First-principles data

Calculations on monoclinic TaRuCoPt in P2/m with PET-OMat-S (machine-learned potential) yield a mean atomic volume of 14.2 A^3/atom.